First-principles data

Formula & Symmetry & System & Functional & Result & measured \\
\hline
GaAs–AlAs alloy (43% AlAs) doped with Zn to 10^18.4 cm⁻³ and grown at 900 °C at anion share 0.55 & - & - & HSE (33% exact exchange) defect energies in mass action & log10 hole carrier concentration (cm-3) 18.11; dopant supersaturation -0.659 eV & - \\
LaS & P63/mmc & (10-11) surface & r²SCAN & E$_{surf}$ 0.85 J/m^2 & - \\
YBi2O4Cl & P4/mmm & - & HSE06 & calculated smallest direct gap 2.78 eV & - \\
Tl$_{3}$AsS$_{4}$ & I-43m & - & r²SCAN+rVV10 & calculated energy band gap 1.49 eV & Tl3AsS4 (Pnma): band gap 1.8 eV \\
PdCuPb (10-12) surface & P6$_{3}$/mmc & - & r²SCAN+rVV10 & work function φ 4.26 eV & - \\
pyrite-type Ir$_{3}$Te$_{8}$ & R-3 & - & r²SCAN & mass per unit volume 9.66 g/cm³; formation energy ΔE$_{cp}$ relative to the most competing phases 26 meV/atom; cohesion energy 3.88 eV atom⁻¹; D(E$_{F}$) 0.29 per eV per atom & - \\
Th$_{3}$O$_{4}$Se$_{2}$ & I4/mmm & - & HSE06 & calculated smallest direct gap 2.03 eV & - \\
TlF & P4/nmm & (001) surface & r²SCAN+rVV10 & E$_{surf}$ 0.17 J/m^2 & - \\
AcRu$_{2}$B$_{2}$ (111) surface & Fddd & - & PBE & E$_{surf}$ 1.34 J/m^2 & - \\
copper(II) selenide (111) surface & F-43m & - & r²SCAN & E$_{surf}$ 0.40 J/m^2 & - \\
ZnBeTe$_{2}$ & P-4m2 & - & HSE06 & calculated energy band gap 2.53 eV & - \\
Ba3SiO & Pnma & - & r²SCAN+rVV10 & V/N 30.4 Å³/atom & - \\
CsCl-type RuSi & Pm-3m & compare: structure & RPBE & volume calculated with the RPBE functional 12.83 Å³/atom; ΔE$_{f}$ (RPBE) -0.603 eV atom⁻¹ & RuSi (phase not stated): formation enthalpy -15.9 kcal/mol (298 K) \\
WS$_{2}$:Ta ([Ta] = 10^20.7 cm⁻³, growth temperature 1100 °C, anion share 0.55) & - & - & VASP (PBEsol with hybrid band edges) & log10 hole carrier concentration (cm-3) 20.70; dopant supersaturation 0.0950 eV & - \\
LiFeSnO$_{4}$ & Imma & - & r²SCAN+U & E$_{f}$ -1.92 eV atom⁻¹ & - \\
PbTiF6 & R-3m & - & r²SCAN & net magnetization 0.00 μB per atom & - \\